First-principles data

Formula  Space group  Case  Theory  Remark  Average electron effective mass [m₀]  measured
Rb2CuAuI6  I4/mmm  -  DFT (r2SCAN)  -  0.37  -
YSc3O6  R-3  -  LAK  -  1.41  -
W2MoSe6  P-6m2, no. 187  +0.75% equibiaxial strain in (0001)  rev-vdW-DF2  -  0.60  -
In3AlN4  Cm, no. 8  -  DFT (PBEsol)  -  0.07  -
BaSrW2O8  I-4, no. 82  -  GAM  doubtful  2.35  -
Si2PN3  P2_1, no. 4  lattice parameters set to Ge2PN3 values  DFT (r2SCAN)  -  0.65  -
HfPt2S6  C2/m, no. 12  -  GLLB-SC  -  0.62  -
Ca3SnF2  Cmcm  at 1 GPa  hybrid DFT (HSE06)  doubtful  0.53  -
In7AlN8  Cm  at 8 GPa  DFT (PBEsol)  doubtful: the gap is so narrow that the bands may be inverted  0.05  -
MgCd2Zn3S6  P3m1, no. 156  P3m1-type order, 21% pairs of dissimilar atoms  DFT (r2SCAN)  -  0.21  -
Ag2CdSiS2Se2  C2, no. 5  [010] axis strained uniaxially by -0.8%  r2SCAN+D3(BJ)  -  0.17  -
keatite (SiO2)  P4_32_12, no. 96  -  DFT (PBEsol)  -  0.54  SiO2 (amorphous): electron mass 0.5 m_e (film, tunnelling effective mass, thermally grown thin oxide, Fowler-Nordheim tunnelling)
LiAlS2  I-42d, no. 122  -  DFT (r2SCAN)  -  0.42  -
AgC2N3  Pnma, no. 62  -3% equibiaxial strain in (001)  DFT (PBEsol)  doubtful  0.76  -
C16H11ClO  P1, no. 1  -  DFT (LDA)  doubtful  6.07  -
LaH2I  R-3m, no. 166  -  DFT (LDA)  -  2.06  -